monoclinic CaSn2Br6 (space group C2/m, #12) | DFT-HSE06 (remark: doubtful) | hole mass (harmonic mean over directions) 0.846 m_e